Simulation summary

Calculations on FeNiB2 (space group Amm2) with DFT (PBEsol) yield a net magnetization of 0.23 Bohr magnetons per atom.

Calculations on Fe3PtPd2 (space group P4/mmm) with DFT (PBE) yield a net magnetization of 1.64 Bohr magnetons per atom.

Calculations on a sheet of TiPS3 (space group R-3) (1 layer) with HSE03 (remark: doubtful) yield a net magnetization of 0.29 Bohr magnetons per atom.

With DFT (PBE), we obtain for CuNiCo(11-20) (space group P3m1, #156) (6.3 Å slab) a net magnetization of 0.81 Bohr magnetons per atom.

With DFT (PBEsol), we obtain for LiFe6Si3Ge (space group R3m) a net magnetization of 0.82 Bohr magnetons per atom.

Calculations on PdCo2Mn(1 1 0) (space group P4mm, #99) (5.8 Å slab) with DFT (PBE) yield a net magnetization of 1.99 Bohr magnetons per atom.

With DFT (PBEsol), we obtain for NiCo2Fe3(1 1 0) (space group P4/mmm, #123) (8.0 Å slab) a net magnetization of 2.08 Bohr magnetons per atom.

With r2SCAN meta-GGA, we obtain for Cr2SbTe(11-20) (space group P-6m2, #187) (8.0 Å slab) a net magnetization of 1.75 Bohr magnetons per atom.

With DFT (PBE), we obtain for IrMnSi(0 1 0) (space group Pnma, #62) (3.9 Å slab) a net magnetization of 1.40 Bohr magnetons per atom.

With DFT (PBEsol), we obtain for hcp Ni (space group P63/mmc) a net magnetization of 0.67 Bohr magnetons per atom. As measured, Ni (fcc, Fm-3m) has a saturation moment per atom of 0.61 μB (0 K).

With DFT (PBE), we obtain for a thin (100)-oriented layer of Ni3Pd2 (film thickness ~7 Å, {211}-oriented with respect to the parent cubic axes, Au in place of the outermost Pd) a net magnetization of 0.49 Bohr magnetons per atom.

Calculations on fcc cobalt metal(1 1 1) (14.2 Å slab) with DFT (PBE) (remark: doubtful) yield a net magnetization of 1.72 Bohr magnetons per atom.

Calculations on the (110) surface of Heusler Co2MnGa (space group Fm-3m) (8.1 Å film) with DFT (PBE) yield a net magnetization of 1.22 Bohr magnetons per atom.

With DFT (PBE), we obtain for NbVAs2Br2 (space group Cm, #8) a net magnetization of 0.20 Bohr magnetons per atom.

With DFT (PBE), we obtain for D019 Co3Mo(0001) (space group P63/mmc, #194) (8.2 Å slab) a net magnetization of 0.39 Bohr magnetons per atom.

Calculations on CoFe4(1 1 0) (space group I4/m, #87) (8.9 Å slab) with DFT (PBEsol) yield a net magnetization of 2.50 Bohr magnetons per atom.

With DFT (PBEsol), we obtain for B2 FeCo(1 1 0) (space group Pm-3m, #221) (7.9 Å slab) a net magnetization of 2.22 Bohr magnetons per atom.

Calculations on a thin (111)-oriented layer of GaFe3 (ca. 8 Å thick, outermost iron exchanged for platinum) with RPBE yield a net magnetization of 1.04 Bohr magnetons per atom.

With r2SCAN meta-GGA, we obtain for β-manganese(II) pyrovanadate(0 1 0) (4.3 Å slab) a net magnetization of 0.91 Bohr magnetons per atom.

Calculations on CoBe(1 1 0) (space group Pm-3m, #221) (5.5 Å slab) with DFT (PBE) yield a net magnetization of 0.37 Bohr magnetons per atom.

With DFT (PBE), we obtain for CuNiO4 (space group Imma, #74) a net magnetization of 0.14 Bohr magnetons per atom.

With DFT (PBEsol), we obtain for GaGdMg(10-10) (space group P-62m, #189) (18.8 Å slab) a net magnetization of 2.41 Bohr magnetons per atom.

With r2SCAN meta-GGA, we obtain for L10 NiPd(1 1 0) (5.6 Å slab) a net magnetization of 0.64 Bohr magnetons per atom.

With WC, we obtain for CsCl-type CoSi (space group Pm-3m) a net magnetization of 0.25 Bohr magnetons per atom.

Calculations on a sheet of YMoSe3 (space group P3m1) (2 layers) with PBE+D3(BJ) yield a net magnetization of 0.24 Bohr magnetons per atom.

With DFT (PBEsol), we obtain for CoAg (space group P-6m2) a net magnetization of 0.90 Bohr magnetons per atom.

Calculations on a 2D slab of Re2WS6 with DFT (PBEsol) (remark: doubtful: the smearing may have much effect on the result) yield a net magnetization of 0.00 Bohr magnetons per atom.

With DFT (PBEsol), we obtain for a (1 1 0) slab of tetrataenite (FeNi) (7.0 Å slab) a net magnetization of 1.67 Bohr magnetons per atom.

Calculations on NiCo4Y (space group Cmmm, #65) with DFT (PBE) yield a net magnetization of 0.97 Bohr magnetons per atom.

Calculations on Cr3S4-type tricobalt tetraselenide with DFT (PBEsol) yield a net magnetization of 0.03 Bohr magnetons per atom.

Calculations on ZnVF5 (space group C2/c) with LDA+U yield a net magnetization of 0.29 Bohr magnetons per atom.

Calculations on a 2D slab of brucite-type H2FeO2 (1L) with HSE03 (remark: doubtful) yield a net magnetization of 0.80 Bohr magnetons per atom.